formula & system & functional & remark & computed band gap (counting any defect levels) [eV] \\
\hline
Pca2₁ HfO2 with 3.12% Mg on cation sites, compensated by vacancies on 1.56% of O sites & lattice-matched to the polar phase's (111) plane under 0% biaxial strain, own minimum-energy orientation, cation disorder from a single Hf31MgO63 SQS & HSE06 on r2SCAN+rVV10 geometries & not checked against measurements & 5.37 \\